Simulation summary

Bi2AuPuO8 in P-1; r2SCAN+U; magnetization 0.065 T
HfV2Se6 in C2/m; r2SCAN+rVV10; magnetization 0.13 T; degree of spin polarisation at the Fermi energy 66 %
V5MoFe2 in I4/mmm; r2SCAN meta-GGA; magnetization 0.11 T; degree of spin polarisation at the Fermi energy 14 %
ZrNiAl2 in R-3m; r2SCAN meta-GGA; magnetization 0.085 T; degree of spin polarisation at the Fermi energy -11 %
MgMnSc2O6 in R-3; r2SCAN+U; magnetization 0.33 T
Cr4O3F9 in P1; r2SCAN+U; magnetization 0.58 T
C24H40CoN2Si2 in P-1; r2SCAN+rVV10; magnetization 0.019 T
SrCu(SeO4)2 in P-1; r2SCAN+U; magnetization 0.076 T
TiW in Fd-3m; r2SCAN meta-GGA; magnetization 0.30 T; degree of spin polarisation at the Fermi energy -23 %
Ti2FeRh in P4/mmm; r2SCAN meta-GGA; magnetization 0.14 T; degree of spin polarisation at the Fermi energy 28 %
Ba2ZnPuS5 in Cmc21; r2SCAN+rVV10; magnetization 0.20 T
Na3CuTi3S8 in R-3m; r2SCAN meta-GGA; magnetization 0.00 T; degree of spin polarisation at the Fermi energy -90 %
Rb2PuBr4F2 in C2/m; r2SCAN+rVV10; magnetization 0.18 T
KAgGaF6 in C2; r2SCAN meta-GGA; magnetization 0.079 T
Cs2KPtO2 in Pnnm; r2SCAN+rVV10; magnetization 0.077 T
NaCuAlF6 in P-31c; r2SCAN meta-GGA; magnetization 0.11 T